Within SevenNet-0 (machine-learned potential), NaZrAsO5 (C2/c) is found to have a formation energy per atom of -2.24 eV per atom.
GeSi4C5 (Imm2) was studied in PET-OMAD-S (machine-learned potential) (remark: without LO-TO splitting), where its maximum zone-center phonon frequency (no LO-TO splitting) equals 866 cm^-1.
Nb5Pt (Cmmm) was studied in PBEsol, where its calculated density equals 10.74 g/cc, its mean distance to the closest neighbouring atom equals 2.773 Å, its a equals 4.583 Å, its cell length b equals 13.44 Å, its c-axis lattice parameter equals 3.310 Å and its average distance from the Nb site to its 12 nearest neighbors equals 2.940 Å.
Within r2SCAN, Ga3AlAs3Sb (R3m) ([0001], [1-100] shear strain component = +3.6%) (remark: without LO-TO splitting) is found to have a maximum zone-center phonon frequency (no LO-TO splitting) of 343 cm^-1.
MgTi2Cu3 (P4/mmm) was studied in PBEsol (remark: without LO-TO splitting), where its maximum zone-center phonon frequency (no LO-TO splitting) equals 260 cm^-1.
K2AcYSe4 (P2/m) was studied in PBEsol, where its calculated bandgap energy equals 2.00 eV.
dipotassium monoxide (K2O) (Pnma) was studied in HSE06+BSE, where its BSE refractive index at 589 nm equals 1.974.
Within MACE-MPA-0 (machine-learned potential), CsKTe (P42/mmc) is found to have an elastic stiffness constant C44 of 1.08 GPa, an isotropic Poisson ratio (VRH) of 0.397, an aggregate compressional wave velocity VP of 2.227 km/s, a shear sound speed (polycrystalline) of 0.920 km/s and a Debye temperature ΘD from the average sound velocity of 82.24 K.
Within TASK, K2NiF4-type calcium orthosilicate is found to have a calculated bandgap energy of 6.00 eV.
Within vdW-DF-C09, Ba2LaRuO6 (P-1) (-0.5% biaxial strain in the (100) plane) (remark: not the ground state) is found to have a total magnetic moment per atom of 0.30 μ_B/atom.
lithium zirconium oxide (Li2ZrO3) (C2/c) was studied in PBEsol, where its volume per atom equals 11.9 Å³/atom.
Within r2SCAN, WC-type niobium(III) nitride (at 5 GPa) (remark: without LO-TO splitting) is found to have a maximum zone-center phonon frequency (no LO-TO splitting) of 552 cm^-1.
YHfCu4Al2 (P-6m2) was studied in PBEsol, where its elastic stiffness constant C33 equals 182.8 GPa, its elastic stiffness constant C44 equals 55.50 GPa, its isotropic Poisson ratio (VRH) equals 0.279, its aggregate compressional wave velocity VP equals 5.132 km/s, its shear sound speed (polycrystalline) equals 2.842 km/s and its Debye temperature ΘD from the average sound velocity equals 376.0 K.
r-boron nitride (R3m) (+1.5% (0001) biaxial strain) was studied in HSE06+BSE, where its binding energy of the first direct exciton equals 0.823 eV, its spectral position of the lowest-energy bright exciton equals 5.089 eV and its BSE refractive index at 589 nm equals 2.224. In experiments on unstrained BN (hexagonal, P63/mmc), the exciton binding energy is 130 meV. In experiments on unstrained BN (phase not stated), the refractive index is 2.117 (at 589 nm, 4-coordinate polymorph).
Hf6N2O (P-31m) (at 5 GPa) was studied in r2SCAN, where its volumetric strain equals -2.486 %.
SnSi3 (P3m1) ((0001) plane strained biaxially by +1.5%, remaining dimensions unchanged) was studied in LDA, where its calculated bandgap energy equals 0.00 eV.